Within RS-DDH, Br3ClPdTl2 (Amm2, #38) is found to have a calculated energy band gap of 2.79 eV.
Within DFT-HSE06, Y2Se3 (R-3c) is found to have an elastic Debye temperature θ_D of 240.9 K.
Within BLYP, Sb2Te5 (Fdd2, #43) is found to have a conduction-band effective mass of 0.29 m_0.
Al2In (Pmmn, #59) (in the Mg2In lattice) was studied in DFT-HSE06, where its density of electronic states g(E) within roughly 0.2 eV on either side of the Fermi level equals 0.470 states/eV per atom.
Within DFT-r2SCAN, Al5PSb4 (I-4, #82) is found to have a formation energy per atom of -0.33 eV/atom.
IrMgTaZn (F-43m, #216) was studied in SevenNet-0 (machine-learned potential), where its lowest optical phonon frequency at Γ (imaginary shown as negative) equals 45.56 cm-1.
Within rVV10, MgO8Pt3 (R-3m, #166) is found to have a stiffness matrix element C44 of 9.75 GPa and a Hill-averaged Poisson ratio of 0.298.
Within DFT-r2SCAN, AlB2-type yttrium disilicide (+1.6% [0001] uniaxial strain) is found to have a lowest optical phonon frequency at Γ (imaginary shown as negative) of 115.7 cm-1.
Within DFT-PBEsol, Ge5Si (P-4m2, #115) is found to have a formation energy per atom of 0.01 eV/atom.
Cu3Ta4 (P6/mmm, #191) was studied in DFT-HSE06, where its density of electronic states g(E) within roughly 0.4 eV on either side of the Fermi level equals 0.597 states/eV per atom, its G_VRH equals 87.73 GPa, its E_VRH equals 228.3 GPa, its stiffness matrix element C11 equals 324.9 GPa, its stiffness matrix element C12 equals 142.3 GPa and its stiffness matrix element C13 equals 102.8 GPa.
AlAs3In2 (P-3m1, #164) was studied in DFT-PBEsol (remark: doubtful), where its density of electronic states g(E) within roughly 0.2 eV on either side of the Fermi level equals 0.487 states/eV per atom.
Within DFT-r2SCAN, Sr2CdPbTe4 (P2/m) is found to have a formation energy per atom of -1.19 eV/atom.